HSE06 on r2SCAN geometries predicts that an O atom (bonded to 2 Ga and 1 Zn; 2.92 Å from the defect) at an O vacancy (charge 0; the missing O was bonded to 1 Ga and 3 Zn; nearest metals Zn at 1.5 Å, Ga at 2.2 Å, Zn at 2.4 Å, Zn at 2.6 Å and Ga at 3.1 Å) in a-InGaZnO (In:Ga:Zn = 1:3:6) (remark: such values missed their lab check; a learned potential made the glass; it may ionize in a larger cell) has an oxygen-17 quadrupolar coupling C_Q of 4.16 MHz. RPBE-D3//r2SCAN+rVV10 gives CO adsorbed on amorphous Si3N4 (F: 4.3 nm⁻², NH: 4.3 nm⁻²) (coverage 0.86 per nm², reacted: its C on 1 N and 1 Si, inserted into a surface bond, and in the surface 1 Si-N bond opened) (remark: not checked against measurements; one small patch, and a learned potential made the glass; the surface is metastable, as it has a lower form; other products may be lower) an energy change on reactive adsorption of the gas-phase molecule (negative if exothermic) of -0.39 eV. HSE06 hybrid DFT predicts that Bi on Al's site in alpha-Al2O3 (space group R-3c) (net spin 0 μB at charge 0 and 1 μB at charge -1) (remark: such values missed their lab check) has an emission linewidth at 0 K for hole capture by the -1 charge state of 0.62 eV. rev-vdW-DF2//r2SCAN+rVV10 predicts that the reaction H(surface) + 1/2 Br2(g) → Br(surface) + 1/2 H2(g) on Br-exchanged Ge(110):H (one H per top Ge atom) with 4.4 H per nm² converted to Br (1.36 nm² cell) (remark: r2SCAN+rVV10 missed its lab check on metals) has an average ΔE of reaction over the coverage range from zero to the present coverage of -1.30 eV. LC-ωPBE-D3(BJ)/SMD//B3LYP-D4 with no outer waters gives the aqueous conversion of [CeF3(H2O)4] (distorted pentagonal bipyramidal, doublet) to [CeF3(H2O)2] (trigonal bipyramidal, doublet) (balanced by liquid water) (remark: not checked against measurements) a standard Gibbs free energy change at 25 °C of -15.5 kJ/mol. HSE06 on r2SCAN geometries gives an O atom (bonded to 1 Ga and 3 Zn; 3.00 Å from the defect) at an O vacancy (charge 0; the missing O was bonded to 2 Ga and 1 Zn; nearest metals Ga at 1.2 Å, Ga at 1.7 Å, Zn at 2.7 Å, Ga at 3.1 Å and Zn at 3.3 Å) in amorphous Ga-Zn oxide (Ga:Zn = 1:1) (remark: such values missed their lab check; a learned potential made the glass) an oxygen-17 quadrupolar coupling C_Q of 2.93 MHz. HSE06 hybrid DFT gives Au on the Si site in 3C-silicon carbide (space group F-43m) (net spin 1 μB at charge +2 and 2 μB at charge +1) a (1+/2+) defect level above the top of the valence band of 0.09 eV and a (1+/2+) defect level below the bottom of the conduction band of 2.13 eV. HSE06 hybrid DFT gives In_Hf near the a-HfO2/a-InGa3Zn2O8 interface (0.4 Å into the amorphous HfO2 from interface 1, at a site bonded to 6 O) (remark: one site in one model; involves a charge at which the stack's own anions bond to each other; not converged with the cell's size; this method missed its lab check; includes rebonding) a configuration coordinate displacement ΔQ for the +1/-1 transition of 31.9 amu^½ Å. HSE06 hybrid DFT predicts that Cr on the Ga site in gallium antimonide (in its lowest form at each charge) (remark: a charge isn't stable at this strain; not checked against measurements) has an ε(0/-1) − E_VBM at +2% (001) biaxial strain, lowest-energy orientation of -0.004 eV. rev-vdW-DF2 on r2SCAN+rVV10 geometries gives one H atom on suspended monolayer hexagonal BN with a 21.8° tilt boundary composed of pentagon and heptagon rings that has B–B bonds (the relaxed defect's two sides differ, and one is called the upper, where it lands from below) a total m_spin of 1 μ_B. DFT (PBEsol) predicts that the band of the bend of OH bonded to two Hf (the highest in wavenumber of 3 such; one mode per cell) at the reacting site before the step O-H* + O-HfCl3* → (O)2HfCl2* + HCl (earlier: HfCl4 binds at O-H and loses Cl as HCl; one surface proton had also moved) on hydroxylated monoclinic HfO2(001) (bridging OH density 7.6 nm⁻²) (1.1 nm² cell) (remark: not checked against measurements) has a surface-normal component of the infrared intensity per cell of 0.0 km/mol. RPBE-D3//r2SCAN+rVV10 gives acetic acid adsorbed on α-cristobalite SiO2(101) with 4.9 NH2 per nm² (coverage 0.61 per nm², intact) (remark: not checked against measurements; the surface is metastable, as it has a lower form) an adsorption energy (negative if bound) of -0.72 eV. r2SCAN with HSE06 band edges predicts that vanadium on the Li site in ferroelectric LN (space group R3c) (in the growth that favours it most, with chemical potentials relative to the elements of -1.34 eV for V and -1.93 eV for Li) (remark: not checked against measurements) has an E_f(q = +4, E_F = E_VBM) of -13.03 eV, an E_f(q = +3, E_F = E_VBM) of -10.56 eV, an E_f(q = +2, E_F = E_VBM) of -7.64 eV, an E_f(q = +1, E_F = E_VBM) of -3.98 eV and a midgap formation energy of -3.02 eV. DD-PBE0 on HSE06 geometries predicts that In on P's site in zinc-blende InP (space group F-43m) (charge 0, spin 1, about C3v symmetry) has a total net spin on indium atoms of 1.24 electrons and a total net spin on phosphorus atoms of 0.76 electrons. r2SCAN meta-GGA gives an O atom (bonded to 2 Ga and 2 Zn; 2.71 Å from the defect) at interstitial H (charge -1; as H on metal; nearest metals Ga at 1.6 Å, Zn at 2.5 Å, Zn at 3.0 Å, Zn at 3.1 Å and Zn at 3.2 Å) in a-Ga-Zn-O (cation ratio Ga:Zn = 2:1) (remark: not checked against measurements; a learned potential made the glass; usually not the lowest form at this charge; without the cell's charged background, about 0.2 eV higher per unit of positive charge; with the core hole its sign may differ) a ΔE_B(O 1s, initial state) with respect to the pristine-film O average of -0.52 eV and an initial-state O 1s core-level shift (CLS) from the same atom's binding energy in the pristine structure of -0.65 eV. RPBE//rev-vdW-DF2 gives the reaction NH* → H* + N* on Al/Cu-terminated θ-CuAl2(101) a reaction barrier measured from the adsorbed reactant of 1.48 eV. HSE06 hybrid DFT predicts that Hf_In near the a-HfO2/a-In3GaZn2O8 interface (4.6 Å into the amorphous In3GaZn2O8 from interface 1, at a site bonded to 6 O) (remark: one site in one model; shallow levels aren't counted) has a stable defect charge from VBM to CBM of amorphous In3GaZn2O8 of 1 e. r2SCAN+rVV10 on rescaled rev-vdW-DF2 geometries gives O migration toward the Sc-terminated (010) face of ScSi from below (axes c < a < b, the most weakly bound atom of an adsorbed layer of 5.2 O atoms/nm² (3 per cell), with the others left on the surface, from its most stable site up to 2.15 Å deep to that on the surface) (remark: not checked against measurements) an overall activation energy (no ZPE) of 0.72 eV. DD-RSH-CAM gives interstitial Pd in boron nitride (space group F-43m) (remark: a lower state may be missing; this method missed its lab check) a maximum stable charge state, q_max of 3 e and a lower end of the stable charge-state range of -2 e. r2SCAN+rVV10 gives the ligand transfer O* + GeF4 → O-GeF3* + F*, which hands F to a top Mo atom (originally bonded to 6 O) on bare (010) face of alpha-phase MoO3 (1.29 nm² cell) (remark: not checked against measurements; the slab may be too thin) an adsorption energy of the reactant in the initial state, negative when bound of -0.41 eV and a reaction energy ΔE_r from the isolated reactants to the product of 0.19 eV. LAK on r2SCAN geometries predicts that ZnSe (space group F-43m) doped with 3.4×10²⁰ cm⁻³ Na occupying 1.56% of the Zn sublattice (periodic array of neutral dopants, at the undoped r2SCAN lattice, no spin-orbit coupling) (remark: not checked against measurements) has a band velocity renormalization v/v_undoped at the Fermi surface (corrected for Brillouin-zone folding) of 0.86, a spectral weight retained by the unfolded band at E_F of 83 %, a Na band character at E_F of 0.2 % and a percentage contribution of the replaced atom to the undoped band at the Fermi level of 0.4 %. harmonic transition-state theory on rev-vdW-DF2 gives the reaction Ru(acac)2(CO)* → Ru(acac)(CO)* + acac* on Ru(10-15) (acac: acetylacetonate) (remark: this method missed its lab check on barriers; the barrier may be too low, as DFT didn't follow the whole path) a log10 k_fwd (s⁻¹) at 200 °C of 9.1, a log10 k_fwd (s⁻¹) at 300 °C of 9.7, a log10 k_fwd (s⁻¹) at 400 °C of 10.1 and a log10 of the reverse rate constant in s⁻¹ at 300 °C, per site at unit coverages of 2.1. ωB97X-D3(BJ) gives the reactant complex of the gas-phase protolysis Ti(CH3CH(CH3)O)4 + HI → Ti(CH3CH(CH3)O)3I + CH3CH(CH3)OH (singlet) a ΔS with respect to the free reactants at 298 K and 1 bar of -154.4 J/(mol K) and a total Hirshfeld charge of the reactant 1 fragment of 0.38 e. TASK on r2SCAN geometries gives MgZnO2 (Pmc21) with Mo on 3.12% of the Zn sites (6.6×10²⁰ cm⁻³) (ordered alloy, periodic array of neutral dopants, at the undoped r2SCAN lattice, site symmetry 1, no spin-orbit coupling) (remark: not checked against measurements; another form is close in energy, and other methods may prefer it; its carriers are neither clearly free nor bound) a centroid of the second-lowest majority-spin Mo d band in the conduction band, measured from the valence band maximum of 5.51 eV, a bottom of the second-lowest majority-spin molybdenum d level in the conduction band above the valence band edge of 5.26 eV, a highest energy of the second majority-spin Mo d-like level from the bottom in the conduction band above the top of the valence band of 5.89 eV, an occupied fraction of the second-lowest majority-spin Mo d-like level in the CB of 0.0 % and a fraction on the molybdenum atom of the second-lowest majority-spin Mo d level in the conduction band of 40 %. transition-state theory on rev-vdW-DF2 gives a single C adatom on bare RuAl(110) (remark: the same calculation in r2SCAN+rVV10 missed its lab check on barriers) a rate constant k_hop(25 °C) per path, easiest direction of 5.9e-16 s⁻¹, a rate constant k_hop(100 °C) per path, easiest direction of 2.3e-10 s⁻¹, a rate constant k_hop(250 °C) per path, easiest direction of 0.00056 s⁻¹ and a rate constant k_hop(400 °C) per path, easiest direction of 1.9 s⁻¹. optB88-vdW//rev-vdW-DF2 predicts that OOH adsorbed on Ir(111) already carrying 9.7 O adatoms per square nanometre (1.03 nm² cell) (remark: the same calculation in rev-vdW-DF2 missed its lab check on clean surfaces; the layer rearranges into a higher form than its reference, and a lower one may exist; the search may have missed a lower arrangement of the layer) has a formation energy w.r.t. H2O(g) + H2(g) of 3.56 eV. r2SCAN meta-GGA predicts that Ba on the Pb site in tetragonal PTO (space group P4mm) has a net atomic charge of Ba from Bader analysis, defect charge state 0 of 1.59 e. r2SCAN meta-GGA predicts that H-decorated N_Si near the (001) Si–Si4O5N2 interface (2.1 Å into the Si from interface 1) (remark: one site in one model; includes a wider rearrangement of the stack; the passivant doesn't stay bonded at the defect; not checked against measurements) has a defect passivation energy with chemical potentials set by H2 molecules (Fermi energy at Si midgap, negative if exothermic) of -0.87 eV. LAK ΔSCF on r2SCAN geometries predicts that an O atom (of a hydroxyl; neighbours Ga at 1.86 Å (which has 4 O), In at 2.19 Å (6 O); H at 0.995 Å; 1.0 Å from the defect) at interstitial H (charge +1; as a hydroxyl; nearest metals Ga at 2.5 Å, In at 2.7 Å, Zn at 2.8 Å, Ga at 3.1 Å and In at 3.1 Å) in a-InGaZnO (In:Ga:Zn = 3:2:1) (remark: a learned potential made the glass; includes a lasting rearrangement of the glass; without the cell's charged background, about 0.2 eV higher per unit of positive charge) has an O 1s core-level binding energy shift relative to the O average in the defect-free film of 2.23 eV. r2SCAN+rVV10//rev-vdW-DF2 predicts that dissociation of adsorbed Ni(CH2CHCH2)2 into Ni(CH2CHCH2)(CH2CHCH)* and H* on Al-terminated Ni2Al3(10-11) (remark: this method puts whole depositions too far uphill) has an energy change of the surface reaction, each species adsorbed on its own of -0.81 eV. PBE0-D3(BJ)//ωB97X-D3(BJ) gives the gas-phase dissociative electron attachment e⁻ + MnCp(CO)(NCMe) → Mn(CO)(NCMe) + Cp⁻ (NCMe: acetonitrile) (remark: not checked against measurements; a ground state's spin is unsure) a thermodynamic energy threshold E_thr at 0 K of 1.13 eV. HISS predicts that interstitial H near the amorphous SiO2/β-Ga2O3(-201) interface (5.2 Å into the β-Ga2O3 from interface 2, bonded to 1 O at charge +1, bonded to 2 Ga at charge -1) (remark: one site in one model; the same calculation in HSE06 missed its lab check) has an ε(+1/-1) above the β-Ga2O3 valence band maximum of 4.64 eV.